Computed values

compound, system, method, remark, result
non-crystalline InGaZnO4, "O atom (of a hydroxyl; neighbours Zn at 1.99 Å (which has 5 O), Ga at 2.01 Å (5 O), Zn at 2.25 Å (4 O); H at 0.989 Å; 0.99 Å from the defect) at interstitial H (charge +1; as a hydroxyl; nearest metals Ga at 2.5 Å, Zn at 2.5 Å, Zn at 2.7 Å, Ga at 2.7 Å and Ga at 2.8 Å)", LAK on r2SCAN geometries, such values missed their lab check; a learned potential made the glass; includes a lasting rearrangement of the glass, ¹⁷O quadrupole coupling C_Q (eQV_zz/h) -5.06 MHz; quadrupolar asymmetry parameter ηQ 0.71
a-In–Ga–Zn–O with cation ratio In:Ga:Zn = 1:1:4, "O atom (bonded to 1 Ga and 2 Zn; to 1 Ga and 3 Zn without the defect; 3.63 Å from the defect) at interstitial H (charge -1; as a hydroxyl; nearest metals In at 2.4 Å, Zn at 2.5 Å, In at 2.6 Å, Zn at 2.6 Å and Ga at 3.5 Å)", HSE06 on r2SCAN geometries, "such values missed their lab check; a learned potential made the glass; it may ionize in a larger cell; metals trap two of the electrons, and in HSE06 such forms are almost never as stable as charge +1", ¹⁷O quadrupole coupling C_Q (eQV_zz/h) -4.29 MHz
non-crystalline Ga2O3, "O atom (neighbours Ga at 1.81 Å (which has 4 O), Ga at 1.96 Å (5 O), Ga at 2.07 Å (4 O); 2.69 Å from the defect) at interstitial H (charge -1; as H on metal; nearest metals Ga at 1.5 Å, Ga at 2.9 Å, Ga at 2.9 Å, Ga at 3.0 Å and Ga at 3.3 Å)", DFT (r2SCAN), such values missed their lab check; a learned potential made the glass; usually not the lowest form at this charge, ¹⁷O quadrupole coupling C_Q (eQV_zz/h) -5.93 MHz; quadrupolar asymmetry parameter ηQ 0.81
amorphous ternary oxide containing indium and zinc in a mole ratio of 1 to 3, "O atom (bonded to 2 In and 2 Zn; 3.14 Å from the defect) at interstitial H (charge +1; as a hydroxyl; nearest metals Zn at 2.5 Å, Zn at 2.5 Å, Zn at 2.6 Å, Zn at 2.6 Å and Zn at 2.6 Å)", LAK on r2SCAN geometries, such values missed their lab check; a learned potential made the glass; includes a lasting rearrangement of the glass, ¹⁷O quadrupole coupling C_Q (eQV_zz/h) 1.58 MHz